Calculated properties

| compound | theory | energy difference ΔE relative to the diamond-type (A4) structure [meV per atom] |
|---|---|---|
| body-centered cubic elemental tin | CHGNet 0.3.0 (machine-learned potential) | -91.91 |